Calculated properties

reaction Mo(PhEt)* → Mo(cyclo[C(CHCH3)CHCHCHCHCH])* + H* on Mo(111), PhEt: ethylbenzene by harmonic transition-state theory on RPBE//rev-vdW-DF2 → log10 of the rate constant of the forward reaction in s⁻¹ at 200 °C 3.2, log10 of the rate constant of the forward reaction in s⁻¹ at 300 °C 4.7, log10 of the rate constant of the forward reaction in s⁻¹ at 400 °C 5.8, log10(k_rev/s⁻¹) at 300 °C, per site at unit coverages 3.7
the reaction COOH* → COH* + O* on Ru(0001) by harmonic transition-state theory on RPBE//rev-vdW-DF2 → log10 of the rate constant of the forward reaction in s⁻¹ at 200 °C -0.3, log10 of the rate constant of the forward reaction in s⁻¹ at 300 °C 2.0, log10 of the rate constant of the forward reaction in s⁻¹ at 400 °C 3.6, log10(k_rev/s⁻¹) at 300 °C, per site at unit coverages -3.7
the reaction Rh(CH3C(O)CHC(CH2)O)* → Rh* + CH3C(O)CHC(CH2)O* on Rh(211) by harmonic transition-state theory on optB88-vdW//rev-vdW-DF2 (remark: the same calculation in rev-vdW-DF2 missed its lab check on barriers; the barrier may be far too high, as the path may not begin at the reactant's lowest pose) → log10 of the rate constant of the forward reaction in s⁻¹ at 200 °C 2.1, log10 of the rate constant of the forward reaction in s⁻¹ at 300 °C 4.0, log10 of the rate constant of the forward reaction in s⁻¹ at 400 °C 5.4, log10(k_rev/s⁻¹) at 300 °C, per site at unit coverages 7.1
the reaction Ir(hfac)(CO)2* → Ir(CO)2* + hfac* on Ir(211), hfac: hexafluoroacetylacetonate by harmonic transition-state theory on optB88-vdW//rev-vdW-DF2 (remark: the same calculation in rev-vdW-DF2 missed its lab check on barriers) → log10 of the rate constant of the forward reaction in s⁻¹ at 200 °C 10.3, log10 of the rate constant of the forward reaction in s⁻¹ at 300 °C 10.8, log10 of the rate constant of the forward reaction in s⁻¹ at 400 °C 11.1, log10(k_rev/s⁻¹) at 300 °C, per site at unit coverages 4.3, log10 of the probability of reaction per surface impingement from the gas at 300 °C 0.0
CH2NH(a) → CH2(a) + NH(a) on the Si-terminated (111) surface of TiSi2 with the C54 structure by harmonic transition-state theory on r²SCAN+rVV10//rev-vdW-DF2 (remark: the same calculation in rev-vdW-DF2 missed its lab check on barriers) → log10 of the rate constant of the forward reaction in s⁻¹ at 200 °C 0.2, log10 of the rate constant of the forward reaction in s⁻¹ at 300 °C 2.6, log10 of the rate constant of the forward reaction in s⁻¹ at 400 °C 4.2, log10(k_rev/s⁻¹) at 300 °C, per site at unit coverages 0.0, log10 of the probability of reaction per surface impingement from the gas at 300 °C 0.0